Computed values

We ran r2SCAN+rVV10 on the 119Sn Mössbauer spectrum of La4SnAs2 in I-42d and found that its δ(Sn) relative to CaSnO3 or SnO2 is 1.90 mm/s, its Sn quadrupole splitting is -0.05 mm/s, its zz component of the Sn electric-field-gradient tensor in its principal axis system is 0.55 ×10²¹ V/m² and its EFG asymmetry parameter η at the Sn site is 0.00.
We ran r2SCAN meta-GGA on Sn-119 Mossbauer data on Au2InSn in Pmmn, No. 59 and found that its δ(Sn) relative to CaSnO3 or SnO2 is 2.27 mm/s, its Sn quadrupole splitting is -0.13 mm/s, its zz component of the Sn electric-field-gradient tensor in its principal axis system is 1.43 ×10²¹ V/m² and its EFG asymmetry parameter η at the Sn site is 0.93.
We ran r2SCAN+rVV10 on the 119Sn Mössbauer spectrum of TiSnS3 in P21/m and found that its δ(Sn) relative to CaSnO3 or SnO2 is 3.23 mm/s, its Sn quadrupole splitting is -0.89 mm/s, its zz component of the Sn electric-field-gradient tensor in its principal axis system is 9.53 ×10²¹ V/m² and its EFG asymmetry parameter η at the Sn site is 0.89.
We ran r2SCAN+rVV10 on Sn-119 Mossbauer data on Ag2SnTe3 in Cc, No. 9 and found that its δ(Sn) relative to CaSnO3 or SnO2 is 2.03 mm/s, its Sn quadrupole splitting is 0.82 mm/s, its zz component of the Sn electric-field-gradient tensor in its principal axis system is -8.96 ×10²¹ V/m² and its EFG asymmetry parameter η at the Sn site is 0.83.
We ran r2SCAN meta-GGA on Sn-119 Mossbauer data on Ba2SrSn2 in P4/mbm, No. 127 and found that its δ(Sn) relative to CaSnO3 or SnO2 is 2.00 mm/s, its Sn quadrupole splitting is -0.91 mm/s, its zz component of the Sn electric-field-gradient tensor in its principal axis system is 10.3 ×10²¹ V/m² and its EFG asymmetry parameter η at the Sn site is 0.60.
When Sn-119 Mossbauer data on CaSnI4 in C2/m, No. 12 is calculated with r2SCAN+rVV10, the δ(Sn) relative to CaSnO3 or SnO2 is 4.06 mm/s, the Sn quadrupole splitting is -0.05 mm/s, the zz component of the Sn electric-field-gradient tensor in its principal axis system is 0.58 ×10²¹ V/m² and the EFG asymmetry parameter η at the Sn site is 0.49.
When Sn-119 Mossbauer data on BiInSnCl6 in P-31c, No. 163 is calculated with r2SCAN+rVV10, the δ(Sn) relative to CaSnO3 or SnO2 is 4.41 mm/s, the Sn quadrupole splitting is -0.14 mm/s, the zz component of the Sn electric-field-gradient tensor in its principal axis system is 1.70 ×10²¹ V/m² and the EFG asymmetry parameter η at the Sn site is 0.00.
When Sn-119 Mossbauer data on Y4Ni3Sn in Pmm2, No. 25 is calculated with r2SCAN meta-GGA, the δ(Sn) relative to CaSnO3 or SnO2 is 1.79 mm/s, the Sn quadrupole splitting is -0.16 mm/s, the zz component of the Sn electric-field-gradient tensor in its principal axis system is 1.82 ×10²¹ V/m² and the EFG asymmetry parameter η at the Sn site is 0.44.
When Sn-119 Mossbauer data on BaSrIn2Sn2 in P6_3/mmc, No. 194 is calculated with r2SCAN meta-GGA, the δ(Sn) relative to CaSnO3 or SnO2 is 2.04 mm/s, the Sn quadrupole splitting is 0.83 mm/s, the zz component of the Sn electric-field-gradient tensor in its principal axis system is -10.0 ×10²¹ V/m² and the EFG asymmetry parameter η at the Sn site is 0.00.
When the 119Sn Mössbauer spectrum of ScCoPdSn in F-43m is calculated with r2SCAN meta-GGA, the δ(Sn) relative to CaSnO3 or SnO2 is 1.33 mm/s, the Sn quadrupole splitting is -0.03 mm/s, the zz component of the Sn electric-field-gradient tensor in its principal axis system is 0.30 ×10²¹ V/m² and the EFG asymmetry parameter η at the Sn site is 0.00.
We ran r2SCAN meta-GGA on Sn-119 Mossbauer data on Au2SnGe in R-3m, No. 166 and found that its δ(Sn) relative to CaSnO3 or SnO2 is 2.48 mm/s, its Sn quadrupole splitting is 0.06 mm/s, its zz component of the Sn electric-field-gradient tensor in its principal axis system is -0.70 ×10²¹ V/m² and its EFG asymmetry parameter η at the Sn site is 0.04.
We ran r2SCAN meta-GGA on Sn-119 Mossbauer data on LaPd5Sn2 in Immm, No. 71 and found that its δ(Sn) relative to CaSnO3 or SnO2 is 1.80 mm/s, its Sn quadrupole splitting is 1.99 mm/s, its zz component of the Sn electric-field-gradient tensor in its principal axis system is -24.0 ×10²¹ V/m² and its EFG asymmetry parameter η at the Sn site is 0.10.
We ran r2SCAN+rVV10 on the 119Sn Mössbauer spectrum of Hg2SnS in P21/m and found that its δ(Sn) relative to CaSnO3 or SnO2 is 3.36 mm/s, its Sn quadrupole splitting is 1.27 mm/s, its zz component of the Sn electric-field-gradient tensor in its principal axis system is -15.3 ×10²¹ V/m² and its EFG asymmetry parameter η at the Sn site is 0.01.
When Sn-119 Mossbauer data on CaSnSb2 in I4/mcm, No. 140 is calculated with r2SCAN+rVV10, the δ(Sn) relative to CaSnO3 or SnO2 is 2.21 mm/s, the Sn quadrupole splitting is -0.11 mm/s, the zz component of the Sn electric-field-gradient tensor in its principal axis system is 1.35 ×10²¹ V/m² and the EFG asymmetry parameter η at the Sn site is 0.00.
We ran r2SCAN+rVV10 on Sn-119 Mossbauer data on AgSn2GeAs4 in I-42m, No. 121 and found that its δ(Sn) relative to CaSnO3 or SnO2 is 2.26 mm/s, its Sn quadrupole splitting is 0.07 mm/s, its zz component of the Sn electric-field-gradient tensor in its principal axis system is -0.84 ×10²¹ V/m² and its EFG asymmetry parameter η at the Sn site is 0.00.
We ran r2SCAN+rVV10 on the 119Sn Mössbauer spectrum of Ca2SnSb4 in P-4m2 and found that its δ(Sn) relative to CaSnO3 or SnO2 is 2.04 mm/s, its Sn quadrupole splitting is -0.05 mm/s, its zz component of the Sn electric-field-gradient tensor in its principal axis system is 0.60 ×10²¹ V/m² and its EFG asymmetry parameter η at the Sn site is 0.00.
When Sn-119 Mossbauer data on ScRhPdSn in F-43m, No. 216 is calculated with r2SCAN meta-GGA, the δ(Sn) relative to CaSnO3 or SnO2 is 1.36 mm/s and the Sn quadrupole splitting is 0.00 mm/s.
We ran r2SCAN meta-GGA on the 119Sn Mössbauer spectrum of Ti8Sn2Te in C2/m and found that its δ(Sn) relative to CaSnO3 or SnO2 is 1.57 mm/s, its Sn quadrupole splitting is -0.27 mm/s, its zz component of the Sn electric-field-gradient tensor in its principal axis system is 3.26 ×10²¹ V/m² and its EFG asymmetry parameter η at the Sn site is 0.18.
We ran r2SCAN meta-GGA on Sn-119 Mossbauer data on NaSnS2 in R-3m, No. 166 and found that its δ(Sn) relative to CaSnO3 or SnO2 is 2.77 mm/s, its Sn quadrupole splitting is -0.10 mm/s, its zz component of the Sn electric-field-gradient tensor in its principal axis system is 1.17 ×10²¹ V/m² and its EFG asymmetry parameter η at the Sn site is 0.00.
We ran r2SCAN+rVV10 on the 119Sn Mössbauer spectrum of K5SnSb3 in P21/c and found that its δ(Sn) relative to CaSnO3 or SnO2 is 1.88 mm/s, its Sn quadrupole splitting is 0.51 mm/s, its zz component of the Sn electric-field-gradient tensor in its principal axis system is -5.65 ×10²¹ V/m² and its EFG asymmetry parameter η at the Sn site is 0.75.
When the 119Sn Mössbauer spectrum of Zr5Sn3S in P63/mcm is calculated with r2SCAN meta-GGA, the δ(Sn) relative to CaSnO3 or SnO2 is 1.69 mm/s, the Sn quadrupole splitting is -1.18 mm/s, the zz component of the Sn electric-field-gradient tensor in its principal axis system is 13.2 ×10²¹ V/m² and the EFG asymmetry parameter η at the Sn site is 0.72.
We ran r2SCAN meta-GGA on Sn-119 Mossbauer data on Ti4InSnN2 in P-6m2, No. 187 and found that its δ(Sn) relative to CaSnO3 or SnO2 is 1.96 mm/s, its Sn quadrupole splitting is 2.18 mm/s, its zz component of the Sn electric-field-gradient tensor in its principal axis system is -26.2 ×10²¹ V/m² and its EFG asymmetry parameter η at the Sn site is 0.00.
When the 119Sn Mössbauer spectrum of Ba2Pt2Sn in C2/c is calculated with r2SCAN meta-GGA, the δ(Sn) relative to CaSnO3 or SnO2 is 1.85 mm/s, the Sn quadrupole splitting is 0.41 mm/s, the zz component of the Sn electric-field-gradient tensor in its principal axis system is -4.39 ×10²¹ V/m² and the EFG asymmetry parameter η at the Sn site is 0.88.
When Sn-119 Mossbauer data on Li6AuSn in R-3m, No. 166 is calculated with r2SCAN meta-GGA, the δ(Sn) relative to CaSnO3 or SnO2 is 1.83 mm/s, the Sn quadrupole splitting is -0.22 mm/s, the zz component of the Sn electric-field-gradient tensor in its principal axis system is 2.60 ×10²¹ V/m² and the EFG asymmetry parameter η at the Sn site is 0.00.